HSE06 gives the Zr_Al–Zr_Al center in alpha-Al2O3 (R-3c, #167) (in its lowest form at each charge) (remark: the supercell may bias an open shell's anisotropy; not checked against measurements) a ΔEf (q = -1, EF = E_VBM) at a hydrostatic volume change ΔV/V0 = -1.5% of 645 meV, a ΔEf (q = -1, EF = E_VBM) at a hydrostatic volume change ΔV/V0 = +1.5% of -626 meV, a change in defect formation energy at -2% biaxial strain in the (001) plane for charge state -1, with the Fermi level at the VBM of 1194 meV, a change in defect formation energy at +2% biaxial strain in the (001) plane for charge state -1, with the Fermi level at the VBM of -1378 meV, a formation enthalpy change of the defect in charge state -1 with uniaxial loading along [100] to -1% strain, preferred orientation, Fermi energy at the valence-band edge of 183 meV and a formation enthalpy change of the defect in charge state -1 with uniaxial loading along [100] to +1% strain, preferred orientation, Fermi energy at the valence-band edge of -293 meV.